Calculated properties

Calculations on a Ga atom (bonded to 5 O; 3.82 Å from the defect) at interstitial H (charge -1; as H on metal; nearest metals Zn at 1.7 Å, In at 2.1 Å, Zn at 2.9 Å, Ga at 3.0 Å and In at 3.2 Å) in InGaZnO$_{4}$ in the amorphous state with DFT-r2SCAN (remark: such values missed their lab check; a learned potential made the glass; usually not the lowest form at this charge; includes a lasting rearrangement of the glass) yield a quadrupole interaction constant C_Q of the ⁷¹Ga nucleus of -6.9 MHz and an electric field gradient asymmetry parameter of 0.66.
With LAK on r²SCAN geometries, we obtain for a Ga atom (bonded to 4 O; to 6 O without the defect; 2.93 Å from the defect) at interstitial H (charge +1; as a hydroxyl; nearest metals Ga at 2.5 Å, Ga at 2.6 Å, Ga at 2.9 Å, Ga at 3.0 Å and Ga at 3.3 Å) in amorphous Ga2O3 (remark: such values missed their lab check; a learned potential made the glass) a quadrupole interaction constant C_Q of the ⁷¹Ga nucleus of -21.1 MHz.
Calculations on a Ga atom (bonded to 4 O; 3.99 Å from the defect) at an O vacancy (charge +2; the missing O was bonded to 1 Ga and 3 Zn; nearest metals Ga at 2.1 Å, Zn at 2.4 Å, Zn at 2.4 Å, Zn at 2.6 Å and Zn at 2.9 Å) in amorphous indium gallium zinc oxide with an atomic ratio of In:Ga:Zn = 1:3:6 with HSE06 on r²SCAN geometries (remark: such values missed their lab check; a learned potential made the glass; includes a lasting rearrangement of the glass) yield a quadrupole interaction constant C_Q of the ⁷¹Ga nucleus of 23.0 MHz.